{"compound": "NbMoN", "space_group": "P4/nmm", "system": "neutral Nb vacancy, 24-atom cell, from the pure elements", "method": "HSE06", "remark": "doubtful: it includes the strain energy of another functional's geometry", "defect formation enthalpy ΔH_f [eV]": 3.81}
{"compound": "SrAu4Sn", "space_group": "No. 216", "system": "neutral Au-on-Sn antisite, 24-atom supercell", "method": "r²SCAN", "mean outward relaxation of the nearest neighbours around the defect [Å]": -0.012, "displacement d_max of the most displaced host atom [Å]": 0.085}
{"compound": "PtCu2", "space_group": "I41/amd", "system": "(001) surface, 22.3 Å film", "method": "r²SCAN", "work function [eV]": 5.26}
{"compound": "scheelite-type barium molybdate", "space_group": "No. 88", "method": "mBJ", "theoretical max. energy gap near E_F [eV]": 4.902, "theoretical HOMO-LUMO gap [eV]": 4.902, "experiment": "optical gap 4.47 eV (scheelite, powder, ball-milled 30 min at 850 rpm, crystallite size 27 nm, UV-Vis absorption)"}
{"compound": "Cu5SnAs", "space_group": "No. 123", "system": "neutral Cu vacancy (11-fold site), 28-atom supercell", "method": "r²SCAN", "N(E) within ~0.4 eV of E_F [states/eV per atom]": 0.296}
{"compound": "MgScAu2Si2", "space_group": "No. 187", "system": "(11-20) surface, 8.4 Å slab", "method": "HSE06", "theoretical E_g [eV]": 0.00}
{"compound": "LiNbO3-type magnesium metastannate", "method": "HSE06", "theoretical smallest direct gap [eV]": 4.335}
{"compound": "CaAu10Cu2", "space_group": "No. 2", "system": "neutral interstitial N atom, 26-atom supercell, referenced to the pure elements", "method": "PBEsol", "defect formation enthalpy ΔH_f [eV]": 2.29}
{"compound": "SrMgZnGa2", "space_group": "No. 119", "method": "r²SCAN+D3(BJ)-ATM", "formation enthalpy [eV atom⁻¹]": -0.40}
{"compound": "ScHfZnIn", "space_group": "No. 99", "system": "Ag at the Zn position, on 1 of 8 sublattice sites", "method": "PBEsol", "N(E) within ~0.4 eV of E_F [states/eV per atom]": 0.770}
{"compound": "RuCo4Ni2", "space_group": "No. 107", "method": "PBEsol", "N(E) within ~0.2 eV of E_F [states/eV per atom]": 1.263, "near-E_F spin polarization [%]": -46.51, "largest local magnetic moment (spin contribution) [μB]": 1.720}
{"compound": "SiSb2Te4", "space_group": "No. 166", "system": "2D slab, 1L nanosheet", "method": "optPBE-vdW", "cleavage energy E_cl [J/m²]": 0.31}
{"compound": "Sn2TiTe2Se4", "space_group": "No. 12", "method": "MACE-MPA-0 (machine-learned potential)", "remark": "doubtful: it includes the strain energy of another functional's geometry", "energy relative to the composition-weighted average of Sn2TiSe6 and Sn2TiTe6 in their P-31m forms [meV per atom]": 9.485}
{"compound": "Nb2V2C3", "space_group": "No. 12", "system": "Cr at the vanadium position, 25% Cr substitution", "method": "TASK", "N(E) within ~0.4 eV of E_F [states/eV per atom]": 0.453}
{"compound": "Mn2GeI6", "system": "neutral Mn-on-Ge antisite in a sheet, 36-atom supercell", "method": "HSEsol", "remark": "not the ground state", "theoretical max. energy gap near E_F [eV]": 3.572, "theoretical HOMO-LUMO gap [eV]": 3.572, "total magnetization of the cell [μB]": 45, "largest local magnetic moment (spin contribution) [μB]": 4.551}
{"compound": "WRh5", "space_group": "No. 189", "method": "HSE06", "N(E) within ~0.2 eV of E_F [states/eV per atom]": 0.717}